Calculated properties

Pd3PtGe4 in Pm by DFT-HSE06 → formation energy -0.58 eV atom⁻¹
Ba4SrTe5 in R-3m by DFT-HSE06 → formation energy -2.03 eV atom⁻¹
Ca2RhAuN in P4/mmm by r2SCAN+D3(BJ)-ATM → formation energy -0.83 eV atom⁻¹
SnAs4Se7 in P-3m1 by DFT-r2SCAN (remark: doubtful: it includes the strain energy of another functional's geometry) → formation energy -0.12 eV atom⁻¹
CuAgN2C2O2 in C2/m by DFT (LDA) → formation energy 0.26 eV atom⁻¹
MgZnCdSe3 in P21 by DFT (LDA) (remark: doubtful: it includes the strain energy of another functional's geometry) → formation energy -0.80 eV atom⁻¹
alpha-CdP2 by SevenNet-0 (machine-learned potential) → formation energy -0.15 eV atom⁻¹
wurtzite BeSe by r2SCAN+rVV10 → formation energy -0.94 eV atom⁻¹
AlInGaBSb3As in Pm by LAK (remark: doubtful: it includes the strain energy of another functional's geometry) → formation energy 0.02 eV atom⁻¹
Au4Ge4Bi3Sb in P3m1 by BEEF-vdW → formation energy 0.11 eV atom⁻¹
NiCuAl in Cmcm by DFT-HSE06 → formation energy -0.44 eV atom⁻¹
Ga2Al2NP3 in C2 by DFT-PBEsol → formation energy -0.52 eV atom⁻¹